Simulation summary

With optB88-vdW//rev-vdW-DF2, we obtain for the reaction Si3H8* → SiH3SiH2SiH2* + H* on Co/Si-terminated CoSi(100) precovered with 4.3 PF3 per nm² (1.17 nm² cell) (remark: not checked against measurements; an adsorbed state may be short-lived) a reaction energy at infinite separation of the adsorbed species of -0.02 eV.
Calculations on the TaCl₅ adsorption complex on clean Pd(111) (coverage 0.95 per nm², intact) with r2SCAN+rVV10 yield a substrate deformation energy E_def,sub of 0.09 eV, a deformation energy of the adsorbate of 2.14 eV, an interaction energy (E_int) of the distorted fragments, adsorbate and surface of -5.15 eV, a nonlocal dispersion contribution to the adsorption energy of -0.92 eV, a change in zero-point energy upon adsorption of 0.00 eV and a highest harmonic ν̃ of the adsorbate of 351 cm⁻¹.
With PBE0-D3(BJ)//ωB97X-D3(BJ), we obtain for the gas-phase dissociative electron attachment e⁻ + V(NCO)4 → V(NCO)3⁻ + NCO (remark: not checked against measurements) a 0 K thermochemical threshold energy of 0.37 eV.
With PBE0-D3(BJ) on r2SCAN+rVV10 geometries, we obtain for the reaction La-O + H2O → La-OH + H-O of one molecule with one La-O bond in La₂O₃ in the amorphous state (at the bond with the lowest transition state found) (remark: barely checked against measurements; a learned potential made the glass; probably about 0.2 eV too low, to judge by coupled cluster on molecules; the search is unsure in glasses with a metal; the molecule may have easier ways to react; the attacked bond doesn't fully break) an activation barrier ΔE‡ referenced to the molecule's most stable precursor state at the bond of 0.05 eV.